Computed values

When MnTaTe₄ (C2/m, No. 12) is calculated with r²SCAN+rVV10, the mean Bader charge (Mn) is 0.90 e, the mean Bader charge (Ta) is 1.42 e and the mean Bader charge (Te) is -0.58 e.
When La₃Zn₃Ge₂ (Cmcm, No. 63) is calculated with r2SCAN, the mean Bader charge (La) is 1.43 e, the mean Bader charge (Zn) is -0.58 e and the mean Bader charge (Ge) is -1.28 e.
When AgPtIrO6 (P-31c) is calculated with r2SCAN, the mean Bader charge (Ag) is 1.06 e, the mean Bader charge (Pt) is 1.75 e, the mean Bader charge (Ir) is 2.18 e and the mean Bader charge (O) is -0.83 e.
We ran r²SCAN+rVV10 on Sn₃As₂Te₂S₄ (R3̄m, No. 166) and found that its mean Bader charge (Sn) is 1.08 e, its mean Bader charge (As) is 0.39 e, its mean Bader charge (Te) is -0.09 e and its mean Bader charge (S) is -0.96 e.
When ScFe₂B₂C (I4/mmm, No. 139) is calculated with r2SCAN, the mean Bader charge (Sc) is 1.77 e, the mean Bader charge (Fe) is 0.18 e, the mean Bader charge (B) is 0.25 e and the mean Bader charge (C) is -2.63 e.
When Ti₅RhIr₆ (Immm, No. 71) is calculated with r2SCAN, the mean Bader charge (Ti) is 1.58 e, the mean Bader charge (Rh) is -0.36 e and the mean Bader charge (Ir) is -1.26 e.
When CuTi₄S₈ (R3̄m, No. 166) is calculated with r2SCAN, the mean Bader charge (Cu) is 0.71 e, the mean Bader charge (Ti) is 1.82 e and the mean Bader charge (S) is -1.00 e.
When La₄Bi₃Sb (P2/c, No. 13) is calculated with r²SCAN+rVV10, the mean Bader charge (La) is 1.57 e, the mean Bader charge (Bi) is -1.55 e and the mean Bader charge (Sb) is -1.63 e.
When Ti₃ON₃ (I4̄3m, No. 217) is calculated with r2SCAN, the mean Bader charge (Ti) is 2.04 e, the mean Bader charge (O) is -1.19 e and the mean Bader charge (N) is -1.64 e.
We ran r2SCAN on MgRh6Ga5 (Immm) and found that its mean Bader charge (Mg) is 1.62 e, its mean Bader charge (Rh) is -0.78 e and its mean Bader charge (Ga) is 0.62 e.
We ran r2SCAN on LuAgO₂ (P6₃/mmc, No. 194) and found that its mean Bader charge (Ag) is 0.49 e, its mean Bader charge (Lu) is 2.19 e and its mean Bader charge (O) is -1.34 e.
When BaMgAg₄In₂ (R3̄m, No. 166) is calculated with r2SCAN, the mean Bader charge (Ba) is 1.27 e, the mean Bader charge (Mg) is 1.56 e, the mean Bader charge (Ag) is -0.73 e and the mean Bader charge (In) is 0.04 e.